* OH-terminated anatase TiO2(001) (4.7 terminal OH nm⁻²), surface Ti atom (bonded to 5 O, and to F of the adsorbate; 1.7 Å below the adsorbate-free surface's top heavy atom; Ti-O 1.89 to 2.03 Å, Ti-adsorbate F 2.07 Å) beside intact adsorbed MoF6, 0.78 nm⁻² coverage: PBEsol ΔSCF on r²SCAN+rVV10 geometries (remark: its lab check passed, but had no case like this; the real surface's full reconstruction is left out; its calibration, in a metal, may not carry over; at best metastable, as a reacted form is lower; less sure for a transition metal in a compound) E_B(Ti 2p3/2) (adsorbate-free surface E_vac = 0, calibrated to one experimental line) 463.31 eV
* alpha-quartz SiO2 in P3221, C on Si's site next to interstitial Na, charge 0, spin 1/2, about C1 symmetry, nucleus: Si with 4 O at 1.61 to 1.62 Å, 2.9 Å from the atom with the most spin: HSE06 N↑ − N↓ in the atom's Voronoi cell 0.019 electrons, local s-channel spin population (PAW-sphere projection) 0.005 electrons, p-orbital spin population in the atom's PAW sphere 0.008 electrons, d-orbital spin population in the atom's PAW sphere 0.004 electrons
* WF6(ads) on clean Ru(10-10), undissociated, 1.09 molecules/nm²: vdW-DF2 (remark: the same calculation in r2SCAN+rVV10 missed its lab check) adsorption energy, negative when adsorption is favourable -1.06 eV
* cubic Al in No. 225, pair of substitutional manganese atoms on the Al sublattice, 108-site supercell, r = 2.86 Å, lattice-site spacing 2.82 Å, 4 shared neighbours of the host, ↑↑ moments: RPBE on rescaled r²SCAN geometries (remark: the same calculation in r2SCAN missed its lab check on indium's pairs in Cu and Ag; may not be converged with the k-mesh) E_bind (> 0 attractive, < 0 repulsive) -0.013 eV